First-principles data

Task: estimate the r2SCAN result for TaTi$_5$N$_6$(010) (C2/m, monoclinic) (13.5 Å film).
Answer: surface formation energy 2.76 J/m²

Task: estimate the r2SCAN result for a neutral Si vacancy (next to 3 Si) in Sn3Si4C3 (Cm) (30-atom cell).
Answer: average displacement of first-nearest-neighbor atoms away from the defect site -0.472 angstrom and maximum atomic displacement in the host lattice 0.689 angstrom

Q: What does r2SCAN give for CuCo$_7$ (R$\bar{3}$m, rhombohedral)?
A: The mean density of states in a window of roughly ±0.4 eV centred on E$_F$ is 0.727 states/eV per atom, the spin polarization ratio near the Fermi energy is -64.54 % and the maximum site-projected spin moment is 1.931 μ_B.

Task: estimate the LDA result for Li2HfBr6 (P-31m) (remark: doubtful).
Answer: hole effective mass m$_h$* harmonically averaged over directions 0.991 m_0

Q: What does r2SCAN+rVV10 give for AlCu$_2$Co(010) (C2/m, monoclinic) (5.4 Å film)?
A: The total magnetic moment per atom is 0.40 μB per atom.

Task: estimate the PBEsol result for Sb$_{As}$ in Rb$_2$GeAs$_2$ (Ibam, orthorhombic) (1 in 12) (remark: doubtful: it relaxed to a cell whose proportions differ from the given one's by over 8%).
Answer: computed largest energy gap near the Fermi level 0.776 eV and computed gap between the highest occupied and lowest unoccupied levels 0.776 eV

Q: What does LDA give for RbCdSbBr5Cl (P1) (remark: doubtful: it includes the strain energy of another functional's geometry)?
A: The enthalpy of formation is -1.23 eV atom⁻¹.

Task: estimate the r2SCAN result for As substituting for O (5-fold site) in LaVO3 (Pnma) (1 in 24) (remark: not the ground state).
Answer: mean density of states in a window of roughly ±0.4 eV centred on E$_F$ 0.237 states/eV per atom, spin polarization ratio near the Fermi energy 99.90 %, cell spin magnetic moment 15 μ_B and maximum site-projected spin moment 1.596 μ_B